Computed values

According to LDA, GaBNAs (P-6m2, #187) (remark: without LO-TO splitting) has a top optical phonon of 943 cm⁻¹.
At the PBEsol level, Si2CO6 (C222, #21) (remark: without LO-TO splitting) shows a top optical phonon of 1263 cm⁻¹.
At the GFN1-xTB (tight binding) level, ordered Ge0.375Si0.625 (Pmm2, #25) (+4.5% (001) biaxial strain, out-of-plane dimension fixed) (remark: without LO-TO splitting) shows a top optical phonon of 345 cm⁻¹.
At the SevenNet-0 (machine-learned potential) level, LiHTe (Pmc2_1, #26) (remark: without LO-TO splitting) shows a top optical phonon of 2220 cm⁻¹.